First-principles data

r²SCAN with HSE06's shift run on amorphous Hf52La25Si23 oxynitride with 46% N (remark: a learned potential made the glass) finished: computed Tauc gap = 3.73 eV, index of refraction (n) for 633 nm light = 2.236